When V5Ge [Cmmm] is calculated with GGA-PBEsol, the mean density of states in a window of roughly ±0.2 eV centred on E_F is 0.904 states/eV per atom, the Voigt–Reuss–Hill shear modulus is 69.08 GPa, the E_VRH is 185.6 GPa, the ħω_p (directional average) is 3.311 eV, the directionally averaged resistivity–mean free path product is 12.90 10⁻¹⁶ Ω m² and the Voigt-Reuss-Hill Poisson ratio ν_VRH is 0.344.
When Pd4CuIn3 [P4/mmm] is calculated with HSE, the theoretical energy band gap is 0.00 eV.
We ran r2SCAN+rVV10 on TlSnF3 [R-3] and found that its bulk modulus B is 25 GPa.
We ran GGA-PBEsol on MgGa2Se2Te2 [C2] (+2% biaxial strain parallel to (100), zero out-of-plane strain) and found that its static relative permittivity is 11.0.
When Mo4Al3Pt [Fmm2] is calculated with LAK, the mean density of states in a window of roughly ±0.2 eV centred on E_F is 0.470 states/eV per atom.
When Y4PAsBi2 [P2/m] (constrained to the Sc4PAsBi2 lattice) is calculated with GGA-PBEsol, the theoretical energy band gap is 0.00 eV.
When MgOF [C2/m] is calculated with r2SCAN+D3(BJ), the mean atomic volume is 9.7 Å³ per atom.
When PtHgF6 [R-3] is calculated with GGA-PBEsol (remark: without LO-TO splitting), the highest-frequency Γ mode without LO–TO splitting is 575 cm⁻¹.
We ran LDA on SnZnSe2 [R3m] (remark: doubtful) and found that its electron band mass is 0.19 m_0.
When ScSi2 [P6/mmm] (constrained to the YSi2 lattice) is calculated with LDA, the mean density of states in a window of roughly ±0.2 eV centred on E_F is 0.673 states/eV per atom and the average band velocity magnitude at E_F is 5.717 10⁵ m/s.
When Be2SSe [I-42d] (external pressure of 15 GPa) is calculated with HSE06+BSE, the n_BSE(589 nm) is 2.519.
We ran LDA on Cu2CdZrS2Se2 [Fmm2] and found that its theoretical energy band gap is 0.83 eV.